* Ir monomer on Mo(100): PBEsol shortest distance to an Mo atom at the most stable adsorption site 2.54 Å, vertical distance above the outermost atom of the clean surface, at the minimum-energy site 1.11 Å, Bader charge at the lowest-energy site -1.06 e, magnitude of the adatom's Hirshfeld magnetic moment (spin only) at the lowest-energy site 0.00 Bohr magnetons